Within HSE03, the (100) surface of Rh4Ni3Ge (I4/mmm) (5.7 Å film) is found to have a theoretical band gap of 0.00 eV.
Within r2SCAN meta-GGA, a (110)-oriented surface of Ti₅Pd₃ (#123) (10.2 Å film) is found to have a density of states within about 0.2 eV of the Fermi level of 0.923 states/eV per atom.
A (010)-oriented surface of CoPTe (#14) (5.8 Å film) was studied in mBEEF, where its electron affinity equals 4.85 eV.
Within rMS-RPBEl, Mg₃Y₂Cu₂ (#65) is found to have a formation energy of -0.17 eV/atom.
Ag₂Au₂As₃PO₈ (#6) was studied in optB88-vdW (remark: doubtful: it includes the strain energy of another functional's geometry), where its formation energy equals -0.69 eV/atom.
Lead incorporated on the palladium sublattice in TaPd (#129) (1 in 16) was studied in r2SCAN+rVV10, where its density of states within about 0.4 eV of the Fermi level equals 0.639 states/eV per atom.
The (001) surface of MnO2 (Fd-3m) (8.0 Å film) was studied in HSE06 hybrid DFT (remark: not the ground state), where its mean distance to the nearest neighbour equals 1.830 Å, its distance between the film's outermost nuclei equals 6.202 Å and its shortest distance between two atoms equals 1.786 Å.
A (101̄0)-oriented surface of ScGaN₂ (#166) (4.5 Å film) was studied in GGA-PBEsol, where its surface energy equals 2.34 J/m2.
Within HISS, Ga₃AlSeTe₅ (#8) is found to have a theoretical smallest direct gap of 1.577 eV.
Within GGA-PBEsol, rhenium incorporated on the cadmium sublattice in NaCl-type cadmium selenide (1 in 16) (remark: doubtful: the moment doesn't fit the electron count, so bands are partly filled on this k-mesh) is found to have a density of states within about 0.4 eV of the Fermi level of 0.201 states/eV per atom, a spin polarisation near the Fermi level of -37.13 %, a net spin moment of the cell of 2.436 μB and a largest spin moment on one atom of 1.544 μB.
Ru4Ir5Co3 (P3m1) was studied in SevenNet-l3i5 (machine-learned potential), where its bulk modulus equals 295 GPa.
Sc₂Cu₂Bi (#127) was studied in GGA-PBEsol, where its volume equals 18.5 Å³/atom.
Within rVV10, a sheet of TeO3 (C2/m) (3 layers) is found to have an ionization energy of 9.19 eV.
Within r2SCAN meta-GGA, Nb₈Zn₂C₄AsP (#44) is found to have a mean distance from As to its 6 nearest neighbours of 2.604 Å.
Within mBEEF, Li₂TlICl₂ (#121) is found to have a hole mass (harmonic mean over directions) of 1.278 m_e and an energy of mixing from Li2TlI3 and Li2TlCl3 in the P-4m2 structure of -3.764 meV/atom.
Within r2SCAN meta-GGA, the neutral antimony vacancy (site 1 of 4) in In₂AlPSb₂ (#8) (36-atom cell, from the pure elements) is found to have a formation energy of 2.38 eV.
Within PBEsol+D3, CdZn₂SeTe₂ (#119) is found to have a volume of 27.9 Å³/atom.
Within HSE06 hybrid DFT, a (110)-oriented surface of HfPd₂In (#123) (9.5 Å film) is found to have a density of states within about 0.2 eV of the Fermi level of 0.424 states/eV per atom.
Within TM, Y₃Ir₂Pd (#12) is found to have a density of states within about 0.4 eV of the Fermi level of 0.459 states/eV per atom.
A (112̄0)-oriented surface of NaRhSe₂ (#166) (9.4 Å film) was studied in GGA-PBEsol, where its theoretical band gap equals 0.00 eV.
The neutral carbon vacancy (next to 2 Nb, 2 Ta and 2 Ti) in TiNb₂TaC₄ (#123) (32-atom cell) was studied in r2SCAN meta-GGA, where its mean outward shift of the defect site's first shell of neighbours equals 0.120 Å and its largest shift of a host atom equals 0.128 Å.
Within r2SCAN meta-GGA, the neutral oxygen interstitial in Pd₃AuP₈ (#148) (24-atom cell, from the pure elements) is found to have a formation energy of -0.24 eV.
Within GGA-PBEsol, Pd₅Se (#2) is found to have a bulk modulus of 177 GPa.
Hafnium incorporated on the zirconium sublattice (next to 1 B and 5 N) in Zr₅BN₄ (#87) (1 in 15) was studied in GAM, where its density of states within about 0.4 eV of the Fermi level equals 0.280 states/eV per atom.
Within HSE06 hybrid DFT, the neutral oxygen self-interstitial in Sr₂CrNbO₆ (#12) (30-atom cell, from the pure elements) (remark: not the ground state; doubtful: it includes the strain energy of another functional's geometry) is found to have a formation energy of 1.78 eV.
Hf₃S₄Se₂ (#157) was studied in LDA (VWN), where its hole mass (harmonic mean over directions) equals 0.302 m_e.
YAgS₂ (#12) was studied in DFT-LDA, where its mean electron effective mass equals 0.90 m_e.
Within rVV10, the neutral hydrogen interstitial in ZrTiSnS₆ (#156) (36-atom cell, from the pure elements) is found to have a formation energy of 1.56 eV.
Within HSE06 hybrid DFT, Na₂CdSnS₄ (#82) is found to have a theoretical smallest direct gap of 3.047 eV.
P substituting for Se in MnHgC4N4Se4 (P1) (1 in 8) was studied in r2SCAN meta-GGA, where its largest spin moment on one atom equals 4.117 μB.
Sc₃Ga₂Al₃N₈ (#156) was studied in HISS, where its theoretical widest gap near the Fermi level equals 4.610 eV and its theoretical gap between filled and empty levels equals 4.610 eV.
Within HSE06+D3, a two-dimensional structure of Sn₂SSe₃ (#8) (2 layers) is found to have a mean distance to the nearest neighbour of 2.636 Å, a height between the outermost atoms of 9.510 Å and a mean spacing of the layers of 6.350 Å.